Calculated properties

Task: estimate the optB88-vdW//r2SCAN+rVV10 result for the reaction HfCp(NMe2)3 → C11H22HfN3* + H* (by C-H scission; HfCp(NMe2)3 = (cyclopentadienyl)tris(dimethylamido)hafnium) at a full inhibitor layer of 2,2,6,6-tetramethyl-3,5-heptanedione (enol) (bound by Hthd → C11H19O2* + ½ H2; 1.9 per nm²) on clean ruthenium (0001) surface (in-plane cell area 1.57 nm²) (remark: not checked against measurements).
Answer: TS energy relative to separated reactants 1.45 eV, surface reaction barrier starting from the adsorbed state 2.33 eV and ΔE‡ shift of the TS level by the inhibitor (inhibited − uninhibited, best site on each) 3.62 eV

Task: estimate the r2SCAN+rVV10 result for the reaction HfCl4 → HfCl3* + Cl* at a full inhibitor layer of 3-hexyne (bound by hexyne → C6H9* + ½ H2; 2.7 per nm²) on clean copper (111) surface (in-plane cell area 1.48 nm²) (remark: not checked against measurements; the inhibitors move aside, over an unknown barrier).
Answer: TS energy relative to separated reactants -0.56 eV, surface reaction barrier starting from the adsorbed state 0.41 eV, ΔE‡ shift of the TS level by the inhibitor (inhibited − uninhibited, best site on each) 0.55 eV and E(adsorbed products) − E(separated reactants) -0.68 eV

Q: What does ωB97M-V//r2SCAN+rVV10 give for the reaction N-H* + Hf(NMe2)4 → N-Hf(NMe2)3* + HNMe2 (Hf(NMe2)4 = tetrakis(dimethylamido)hafnium) at a full inhibitor layer of acetic acid (bound by AcOH + NH2* → C2H3O2* + NH3; 4.3 per nm²) on amorphous Si3N4 with 4.3 NH2 and 4.3 NH per nm² (1.16 nm² cell) (remark: not checked against measurements; its edge-sharing tetrahedra may be unusually reactive; one patch of a glass that a learned potential made; the slab has a lower form)?
A: The TS energy relative to separated reactants is 0.26 eV, the surface reaction barrier starting from the adsorbed state is 1.24 eV, the ΔE‡ shift of the TS level by the inhibitor (inhibited − uninhibited, best site on each) is 1.25 eV, the E(adsorbed products) − E(separated reactants) is -0.37 eV and the reaction energy from the separated reactants to the separated products is -0.41 eV.

Q: What does rev-vdW-DF2//r2SCAN+rVV10 give for the reaction [C6H6N]* + Mo(NMe2)4 → NMe2* + [C6H6N]Mo(NMe2)3 (Mo(NMe2)4 = tetrakis(dimethylamido)molybdenum) at a full inhibitor layer of aniline (bound by aniline → C6H6N* + ½ H2; 4.5 per nm²) on clean TiN(100) (in-plane cell area 1.78 nm²) (remark: not checked against measurements; from a constrained structure, not a true saddle)?
A: The TS energy relative to separated reactants is 3.99 eV.

Q: What does HSE06-D3(BJ)//r2SCAN+rVV10 give for the reaction O-[C4H12NSi]* + HfCp2Me2 → O-Hf(C5H5)2Me* + [C4H12NSi]Me (HfCp2Me2 = bis(cyclopentadienyl)dimethylhafnium) at a full inhibitor layer of bis(dimethylamino)dimethylsilane (bound by SiMe2(NMe2)2 + H* → SiC4H12N* + C2H7N; 2.1 per nm²) on a-SiO2 slab with 4.1 surface OH per nm² (in-plane cell area 1.45 nm²) (remark: not checked against measurements; a higher saddle may lie on the way; from a constrained structure, not a true saddle; one patch of a glass that a learned potential made; the slab has a lower form)?
A: The TS energy relative to separated reactants is 1.99 eV and the surface reaction barrier starting from the adsorbed state is 2.91 eV.

Task: estimate the PBE0-D3(BJ) on r2SCAN+rVV10 geometries result for the reaction Ti-O + NH3 → Ti-NH2 + H-O of one molecule with one Ti-O bond in amorphous TiO2 (lowest found in a search over such bonds) (remark: barely checked against measurements; a learned potential made the glass; probably about 0.2 eV too low, to judge by coupled cluster on molecules; the search is unsure in glasses with a metal; the attacked bond doesn't fully break).
Answer: ΔE‡ (relative to the separated gas molecule and glass) 0.43 eV

Q: What does r2SCAN+rVV10 give for the reaction O-H* + HfCp2Me2 → O-Hf(C5H5)2Me* + CH4 (HfCp2Me2 = bis(cyclopentadienyl)dimethylhafnium) at a full inhibitor layer of acetic acid (bound by AcOH + OH* → C2H3O2* + H2O; 6.7 per nm²), less one molecule per cell, on a-HfO2 slab with 6.7 surface OH per nm² (in-plane cell area 1.19 nm²) (remark: not checked against measurements; a surface atom is drawn up, over an unknown barrier; an unconfirmed saddle; one patch of a glass that a learned potential made)?
A: The TS energy relative to separated reactants is 0.58 eV, the surface reaction barrier starting from the adsorbed state is 1.32 eV and the ΔE‡ shift of the TS level by the inhibitor (inhibited − uninhibited, best site on each) is 1.02 eV.

Q: What does rev-vdW-DF2//r2SCAN+rVV10 give for the reaction Si(OH)(OtBu)3 → C12H27O4Si* + H* (by C-H scission; Si(OH)(OtBu)3 = tris(tert-butoxy)(hydroxy)silane) on clean tungsten (110) surface (in-plane cell area 1.13 nm²) (remark: r2SCAN+rVV10 missed its lab check on barriers; crowded by its periodic images)?
A: The TS energy relative to separated reactants is -1.11 eV.

Q: What does optB88-vdW//r2SCAN+rVV10 give for the reaction MoCl5 → MoCl4* + Cl* at a full inhibitor layer of dichlorodimethylsilane (bound by SiMe2Cl2 + H* → SiC2H6Cl* + HCl; 3.6 per nm²), less one molecule per cell, on a-Al2O3 slab with 7.2 surface OH per nm² (in-plane cell area 1.11 nm²) (remark: not checked against measurements; one patch of a glass that a learned potential made; the slab has a lower form)?
A: The TS energy relative to separated reactants is 0.42 eV, the surface reaction barrier starting from the adsorbed state is 1.29 eV and the ΔE‡ shift of the TS level by the inhibitor (inhibited − uninhibited, best site on each) is 2.00 eV.

Q: What does rev-vdW-DF2//r2SCAN+rVV10 give for the reaction [C4H9O3P]H* + Hf(NMe2)4 → [C4H9O3P]Hf(NMe2)3* + HNMe2 (Hf(NMe2)4 = tetrakis(dimethylamido)hafnium) at a full inhibitor layer of butylphosphonic acid (bound by BuPO3H2 + OH* → PC4H10O3* + H2O; 4.7 per nm²) on a-Ta2O5 slab with 4.7 surface OH per nm² (in-plane cell area 1.27 nm²) (remark: not checked against measurements; an unconfirmed saddle; one patch of a glass that a learned potential made; the slab has a lower form)?
A: The TS energy relative to separated reactants is 0.48 eV and the surface reaction barrier starting from the adsorbed state is 1.11 eV.

Task: estimate the PBE0-D3(BJ) on r2SCAN+rVV10 geometries result for the reaction Si-O + H2 → Si-H + H-O of one molecule with one Si-O bond in Si2N2O glass (lowest located in a site search for this bond type) (remark: barely checked against measurements; a learned potential made the glass; probably about 0.2 eV too low, to judge by coupled cluster on molecules; the attacked bond doesn't fully break).
Answer: ΔE‡ (relative to the separated gas molecule and glass) 1.52 eV

Task: estimate the r2SCAN+rVV10 result for the reaction [CHO2]* + Mo(CO)6 → [CHO2]Mo(CO)5* + CO at a full inhibitor layer of HCOOH (bound by HCOOH → CHO2* + ½ H2; 7.2 per nm²) on bare Mo(110) (1.54 nm² cell) (remark: not checked against measurements).
Answer: TS energy relative to separated reactants 1.34 eV, surface reaction barrier starting from the adsorbed state 1.73 eV, E(adsorbed products) − E(separated reactants) 0.85 eV and reaction energy from the separated reactants to the separated products 0.86 eV

Task: estimate the r2SCAN+rVV10 result for the reaction Si-N + H2O → Si-OH + H-N of one molecule with one Si-N bond in Si4O5N2 glass (lowest located in a site search for this bond type) (remark: barely checked against measurements; a learned potential made the glass; probably about 0.2 eV too low, to judge by coupled cluster on molecules; the attacked bond doesn't fully break).
Answer: ΔE‡ (relative to the separated gas molecule and glass) -0.03 eV

Q: What does r2SCAN+rVV10 give for the reaction HfI4 → HfI3* + I* (with one of the surface's OH pulled off it and onto the Hf in the product's settled form) on Cu2O(100) with 5.6×10¹⁴ cm⁻² bridging OH (copper native oxide model) (in-plane cell area 1.43 nm²) (remark: this method missed its lab check on barriers; a lower path may exist; the saddle covers only part of the step)?
A: The TS energy relative to separated reactants is -1.59 eV.

Q: What does r2SCAN on r2SCAN+rVV10 geometries give for the reaction Ga-O + H2 → Ga-H + H-O of one molecule with one Ga-O bond in amorphous InGaZnO4 (at one 1.86 Å bond picked as typical, with the attacked Ga bonded to 4 O, and the leaving O to 2 Ga, 1 Zn and 1 In at angles of 83°, 98° and 116° to the bond) (remark: barely checked against measurements; a learned potential made the glass; other bonds change too; probably about 0.2 eV too low, to judge by coupled cluster on molecules; the search is unsure in glasses with a metal; reducing the cations instead may be far more favourable; the attacked bond doesn't fully break)?
A: The ΔE‡ (relative to the separated gas molecule and glass) is 2.22 eV and the E_TS − E(lowest state of the molecule beside the bond) is 1.18 eV.

Task: estimate the r2SCAN on r2SCAN+rVV10 geometries result for the reaction Si-Si + H2O → Si-OH + H-Si of one molecule with one Si-Si bond in amorphous Si40C44H60 (SiC:H, [H] = 42 at.%) (at one 2.39 Å bond picked for a low transition state, with the attacked Si bonded to 2 C and 2 Si, and the leaving Si to 1 H, 2 C and 1 Si at angles of 98°, 116° and 116° to the bond) (remark: barely checked against measurements; the glass is a bond-switching model; probably about 0.2 eV too low, to judge by coupled cluster on molecules).
Answer: ΔE‡ (relative to the separated gas molecule and glass) 1.53 eV and E_TS − E(lowest state of the molecule beside the bond) 1.52 eV

Q: What does r2SCAN+rVV10 give for the reaction Si-CH3 + H2O → Si-OH + CH4 of one molecule with one Si-CH3 bond in porous organosilicate glass (SiCOH) with two methyl groups to three Si (modelled as Si27C18O45H54) (at one 1.83 Å bond picked for a low transition state, with the attacked Si bonded to 3 O and 1 C, and the leaving C to 3 H and 1 Si at angles of 110°, 110° and 112° to the bond) (remark: barely checked against measurements; the glass is a bond-switching model; probably about 0.2 eV too low, to judge by coupled cluster on molecules)?
A: The ΔE‡ (relative to the separated gas molecule and glass) is 1.60 eV and the E_TS − E(lowest state of the molecule beside the bond) is 1.97 eV.

Task: estimate the r2SCAN+rVV10 result for the reaction O-H* + Ru(EtCp)2 → O-Ru(EtCp)* + EtCpH (Ru(EtCp)2 = bis(ethylcyclopentadienyl)ruthenium) at a full inhibitor layer of acetylacetone (enol) (bound by Hacac + OH* → C5H7O2* + H2O; 2.8 per nm²), less one molecule per cell, on OH-terminated wz-CoO(0001), 5.7 bridge-bonded OH per nm², a model for cobalt's native oxide (in-plane cell area 1.40 nm²) (remark: not checked against measurements; an unconfirmed saddle; other bonds change too).
Answer: TS energy relative to separated reactants 2.20 eV, surface reaction barrier starting from the adsorbed state 3.08 eV and ΔE‡ shift of the TS level by the inhibitor (inhibited − uninhibited, best site on each) 1.36 eV

Task: estimate the PBE0-D3(BJ) on r2SCAN+rVV10 geometries result for the reaction Si-Si + HF → Si-F + H-Si of one molecule with one Si-Si bond in silicon-rich hydrogenated amorphous silicon nitride (SiN:H) with 13% H (modelled as Si52N56H16) (mean over 3 typical bonds) (remark: barely checked against measurements; the glass is a bond-switching model; probably about 0.2 eV too low, to judge by coupled cluster on molecules; many such bonds gave no path).
Answer: ΔE‡ (relative to the separated gas molecule and glass) 1.68 eV and E_TS − E(lowest state of the molecule beside the bond) 1.88 eV

Task: estimate the r2SCAN on r2SCAN+rVV10 geometries result for the reaction Hf-O + H2O → Hf-OH + H-O of one molecule with one Hf-O bond in Hf2Si2O5N2 glass (lowest located in a site search for this bond type) (remark: barely checked against measurements; a learned potential made the glass; probably about 0.2 eV too low, to judge by coupled cluster on molecules; the search is unsure in glasses with a metal; the attacked bond doesn't fully break).
Answer: ΔE‡ (relative to the separated gas molecule and glass) -0.76 eV

Q: What does r2SCAN+rVV10 give for the reaction Si-C + HF → Si-F + H-C of one molecule with one Si-C bond in hydrogenated amorphous silicon carbonitride (SiCN:H) with 21% H (modelled as Si46N32C26H28) (at one 1.88 Å bond picked as typical, with the attacked Si bonded to 4 C, and the leaving C to 1 H and 3 Si at angles of 92°, 113° and 137° to the bond) (remark: barely checked against measurements; the glass is a bond-switching model; this glass's gap and easiest reactions may be those of defects; probably about 0.2 eV too low, to judge by coupled cluster on molecules; the highest of 2 saddles)?
A: The ΔE‡ (relative to the separated gas molecule and glass) is 0.84 eV and the E_TS − E(lowest state of the molecule beside the bond) is 0.99 eV.

Task: estimate the rev-vdW-DF2//r2SCAN+rVV10 result for the reaction O-H* + MoO2Cl2 → O-MoO2Cl* + HCl at a full inhibitor layer of butylphosphonic acid (bound by BuPO3H2 + OH* → PC4H10O3* + H2O; 4.5 per nm²), less one molecule per cell, on hydroxylated m-ZrO2(-111) with 4.5 bridging OH/nm² (in-plane cell area 1.33 nm²) (remark: not checked against measurements; from a constrained structure, not a true saddle; the reference layer relaxed to a lower form).
Answer: TS energy relative to separated reactants 0.53 eV, surface reaction barrier starting from the adsorbed state 1.05 eV and ΔE‡ shift of the TS level by the inhibitor (inhibited − uninhibited, best site on each) 2.25 eV